Simulation summary

Crystal, Symmetry, Case, Method, Result
CrSCl, Pmmn, -, DFT (PBE), D_calc 2.80 g/cm^3; signed distance to the hull of all other phases (positive above) -3 meV atom⁻¹; energy of cohesion 3.81 eV atom⁻¹
Cs2WO4, Pnma, without spin polarization, r2SCAN+U, D_calc 5.17 g/cm^3
Mn3Cu3As2P, P-62m, -, DFT (r2SCAN), D_calc 6.78 g/cm^3; energy of cohesion 3.66 eV atom⁻¹; density of states at the Fermi level 0.147 per eV per atom
Nb3Co2Si, Fd-3m, -, DFT (r2SCAN), D_calc 8.16 g/cm^3; signed distance to the hull of all other phases (positive above) 64 meV atom⁻¹; energy of cohesion 5.91 eV atom⁻¹; density of states at the Fermi level 0.75 per eV per atom